Simulation summary

## Bi1 Lu2 O6 Sb1 (R3)
hybrid DFT (HSE06) results
remark: doubtful: it includes the strain energy of another functional's geometry
E_mix (ref. LuBiO3 and LuSbO3, both R3c): 6.785 meV atom⁻¹